Simulation summary

[r2SCAN] monoclinic RaYbF5 (C2/c, #15): energy distance to the opposite-spin VBM = 0.99 eV
[r2SCAN] triclinic Ba3Mn3N5 (P-1, #2): elastic stiffness C11 = 106 GPa, elastic stiffness C12 = 44.4 GPa, elastic stiffness C13 = 55.5 GPa, elastic stiffness C22 = 129 GPa, elastic stiffness C23 = 62.3 GPa, elastic stiffness C33 = 138 GPa
[r2SCAN] orthorhombic SrMgSn6 (Amm2, #38): Sr 4d projected DOS at the Fermi level (states/eV per Sr atom) = 0.32, Sn 5s projected DOS at the Fermi level (states/eV per Sn atom) = 0.063, Sn 5p projected DOS at the Fermi level (states/eV per Sn atom) = 0.41
[r2SCAN] tetragonal ZrMnPt6 (P4/mmm, #123): shortest Mn–Pt bond length = 2.78 Å, dNN(Pt–Pt) = 2.78 Å, shortest Zr–Pt bond length = 2.81 Å
[r²SCAN+U] trigonal AcCoRhO6 (P312, #149): average Co Bader charge = 1.59 e, average Rh Bader charge = 1.93 e, average Ac Bader charge = 2.42 e, average O Bader charge = -0.99 e
[r2SCAN] Ba6CuAu3 (P21/m): average Ba Bader charge = 0.95 e, average Cu Bader charge = -1.16 e, average Au Bader charge = -1.51 e
[r2SCAN] tetragonal BaMg2Tl2 (I4/mmm, #139): E_f = -0.35 eV atom⁻¹
[r2SCAN] orthorhombic KUSbO6 (Ima2, #46), 121Sb Mössbauer spectrum: Sb isomer shift relative to InSb = 8.29 mm/s, Sb quadrupole coupling constant = 1.16 mm/s, principal EFG component Vzz at the Sb site = -2.65 ×10²¹ V/m², electric field gradient asymmetry η at the antimony nucleus = 0.46
[r2SCAN] monoclinic Sr2Ir2InSn3 (Cm, #8): DOS(EF) (with SOC) = 0.43 per eV per atom
[r2SCAN] YTiP2 (R-3m): magnetic moment = 0.00 μB per atom
[r²SCAN+rVV10] tetragonal RbLiCdSe2 (I-4m2, #119): energy above the hull (EAH) = 0.0 meV atom⁻¹, cohesive energy = 3.05 eV atom⁻¹, ρ = 4.57 g/cm^3
[r2SCAN] tetragonal Zr2Pd9Sb (P4/mmm, #123): small-sphere absorption in water over the 400–700 nm range = 10 μm²/μm³, small-sphere absorption in water over the 700–1350 nm range = 3.0 μm²/μm³